DFT results

Calculations on ordered Ta0.5Nb0.5Te2 in P3m1, no. 156 ((4,4) superlattice) with r²SCAN+D3(BJ) yield a density of 8.097 g/cm³, a mean distance to the nearest neighbour of 2.792 Å, a lattice constant a of 3.686 Å, a lattice constant c of 54.69 Å, a mean distance from Nb to its 6 nearest neighbours of 2.796 Å and a mean distance from Ta to its 6 nearest neighbours of 2.791 Å.
Calculations on HfHgNi4 in F-43m, no. 216 with r²SCAN yield an energy of formation of -0.30 eV/atom.
With PET-OMat-S (machine-learned potential), we obtain for MgZnPb2Bi4 in P4/mmm (2 + 2 superlattice) an energy of formation of 0.07 eV/atom.
Experimentally, CoSi (cubic, P213) has a formation enthalpy of -100.5 kJ/mol. With HSE, we obtain for CoSi in Pnma, no. 62 an energy of formation of -0.31 eV/atom.
With PET-OMat-S (machine-learned potential), we obtain for CuGeLaZn2 in Imm2, no. 44 a bulk modulus of 78 GPa.
Calculations on PbSi5 in P2_1/m, no. 11 with r²SCAN-L (remark: doubtful: so small a gap may close between the k-points) yield a theoretical band gap of 0.04 eV.
Calculations on BaCaMgSr in P4mm, no. 99 ((1,1) superlattice) with MACE-MPA-0 (machine-learned potential) yield a bulk modulus of 16 GPa.
In the lab, BMo2 (I4/mcm) shows a formation enthalpy of -106.8 kJ/mol (tetragonal). Calculations on tetragonal BMo2 in I4/mcm, no. 140 with GGA-PBEsol yield an energy of formation of -0.36 eV/atom.
With r²SCAN, we obtain for Hf3Ni2Pt4Zr3 in P-1, no. 2 ((2,2) superlattice) a volume of 18.1 Å³/atom.
Calculations on AlAuCuSc4Zn in R-3m, no. 166 ((2,2) superlattice) with MACE-MPA-0 (machine-learned potential) yield a bulk modulus of 76 GPa.
With r²SCAN, we obtain for MnP-type GePd in Pnma, no. 62 a density of states within about 0.4 eV of the Fermi level of 0.259 states/eV per atom.
Calculations on Au2In3 in P-3m1 with r²SCAN yield a density of states within about 0.4 eV of the Fermi level of 0.354 states/eV per atom.